Computed values

With r2SCAN+rVV10//rev-vdW-DF2, we obtain for Mo4F20 sublimation (crystalline molecular solid, C2/m symmetry, primitive-cell Z = 1) (remark: the same calculation in rev-vdW-DF2 missed its lab check on differences between like compounds) a vibrationless sublimation energy Δ_subE at 0 K of 141.0 kJ/mol and a latent heat of sublimation at 298 K of 135.9 kJ/mol.